DFT results

Crystal; Symmetry; System; Functional; Remark; Vertical photoionization energy (electron release from charge -1) [eV]
monoclinic hafnium oxide; P21/c; carbon interstitial (C(i)), net magnetization 0 μB (q = 0), 1 μB (q = -1), metastable geometry for q = -1; HISS; "a lower electronic state was found; one charge is never the lowest (negative U); such values missed their lab check"; 3.59